La2O in P4/mmm by DFT (r2SCAN) => theoretical E_gap 0.00 eV
V4AlC3 MAX phase in P63/mmc by hybrid DFT (HSE06) => theoretical E_gap 0.00 eV
Cu2HfSe3 in C2/m by DFT (r2SCAN) => theoretical E_gap 0.74 eV
Rb16Li7AuAl8H48 in C2/m by r²SCANh => theoretical E_gap 2.17 eV